DFT results

(CH3)2NNH2 on Mo(110) by rev-vdW-DF2 → minimum adsorbate–surface N–Mo distance 2.28 Å, C-N bond length of the adsorbed species 1.48 Å, adsorbate N–N bond length 1.48 Å
trimethyl(pyrrolidino)silane adsorbed on bare β-Mo2N(001), 0.69 intact molecules per nm² by r²SCAN+rVV10 (remark: the surface is metastable, as it has a lower form) → shortest N-Mo bond length between adsorbate and surface 2.45 Å, largest change in Si-N bond length on adsorption 0.079 Å, largest change in C-N bond length on adsorption 0.049 Å, largest change in C-H bond length on adsorption 0.012 Å
(CH3)3CNH2* on Si-terminated Mo3Si(110) by rev-vdW-DF2 → minimum adsorbate–surface N–Mo distance 2.36 Å, maximum C-C bond length within the adsorbate 1.54 Å, C-N bond length of the adsorbed species 1.51 Å
SiClN(CH3)2 adsorbed on tetragonal MoSi2(110) with mixed Mo/Si termination by rev-vdW-DF2 → minimum adsorbate–surface N–Mo distance 2.38 Å, minimum Si-Si bond length between adsorbate and surface 2.29 Å, minimum adsorbate–surface Si–Mo distance 2.86 Å, C-N bond length of the adsorbed species 1.48 Å, N-Si bond length of the adsorbed species 1.82 Å, Si-Cl bond length of the adsorbed species 2.12 Å